When Sc2InSb (space group I-4m2) is calculated with r²SCAN, the Sb 5s orbital occupancy per atom is 1.6, the Sb 5s-band center vs. EF (occupied states) is -9.96 eV, the Sb 5p orbital occupancy per atom is 3.7 and the Sb 5p-band center vs. EF (occupied states) is -3.42 eV. When Bi1 Ni5 Sc12 (space group Immm) is calculated with r²SCAN, the Sc 3d orbital occupancy per atom is 1.9, the Sc 3d-band center vs. EF (occupied states) is -1.50 eV, the Ni 3d orbital occupancy per atom is 8.9, the Ni 3d-band center vs. EF (occupied states) is -2.31 eV, the Bi 6s orbital occupancy per atom is 1.7 and the Bi 6s-band center vs. EF (occupied states) is -11.79 eV.